Calculated properties

* orthorhombic N2VW(100) surface in Imm2, #44, 9.8 Å film: PET-OMAD-S (machine-learned potential) γ_surf 2.87 J m-2
* rhombohedral ruthenium monosilicide in R-3m, #166: DFT (PBEsol) N(E) within ~0.4 eV of E_F 0.153 states/eV per atom, ρ × λ (directional average) 16.89 10⁻¹⁶ Ω m², in-plane ρλ product 16.83 10⁻¹⁶ Ω m², c-axis resistivity scaling figure of merit (ρ_0λ) 17.02 10⁻¹⁶ Ω m²
* Co2ZrSi2 in I4/mmm, (100) surface, 3.7 Å film: DFT (PBEsol) γ_surf 2.66 J m-2
* rhombohedral Al4As4GaSb(11-20) surface in R3m, #160, 8.2 Å film: DFT (PBE) theoretical direct band gap 1.223 eV
* La4Mn3Co5Ge4 in R3m: PET-OMat-S (machine-learned potential) bulk modulus K 76 GPa
* monoclinic AlN4ScY2 in P2/m, #10, neutral V_Al, 32-atom cell: DFT (PBE) (remark: doubtful: the moment doesn't fit the electron count, so bands are partly filled on this k-mesh) net μ_spin per cell 2.245 Bohr magnetons, maximum local spin moment 0.303 Bohr magnetons
* trigonal HfN3Zr2 in P-3m1, #164, neutral N_i, 24-atom cell: DFT (PBEsol) N(E) within ~0.4 eV of E_F 0.263 states/eV per atom
* rhombohedral N2TiZr in R-3m, #166: PET-OMat-S (machine-learned potential) average volume per atom 10.9 Å3/atom
* tetragonal InPPt5 in P4/mmm, #123, Ag_In, 1 in 4: PET-MAD-S 1.6 (machine-learned potential) substitutional energy 1.75 eV
* TaWC2 in P4/mmm: r2SCAN meta-GGA N(E) within ~0.4 eV of E_F 0.384 states/eV per atom, maximum zone-centre vibrational frequency of the computational cell 629.3 cm⁻¹
* tetragonal silver thiogallate(110) surface, 10.0 Å film: HSE06@PBE theoretical energy band gap 2.80 eV; vs observed: bulk AgGaS2 (I-42d): band gap 2.62 eV (298 K)
* monoclinic NbO7ScY2 in Cm, #8: DFT (PBE) direction-averaged hole mass m_h (harmonic mean) 2.622 m_0, Hill-averaged shear modulus G_H 34.80 GPa, modulus of elasticity (Hill average) 94.36 GPa, Poisson's ratio ν_H in the Hill approximation 0.356, longitudinal sound velocity v_l (polycrystalline) 6.220 km/s
* monoclinic GeSi3Sn2 in Cm, #8: r2SCAN meta-GGA electron band mass 0.22 m_0
* monoclinic CoGeNiSi in P21, #4: SevenNet-0 (machine-learned potential) average volume per atom 11.8 Å3/atom
* monoclinic Ge9Sn in Cm, #8, neutral V_Ge (site 3 of 9), 30-atom cell: DFT (PBEsol) N(E) within ~0.4 eV of E_F 0.199 states/eV per atom
* CaF2-type platinum dialuminide, neutral V_Al, 48-atom cell: DFT (PBE) average outward breathing displacement of the defect's nearest neighbours -0.009 Å, maximum atomic displacement in the host lattice 0.052 Å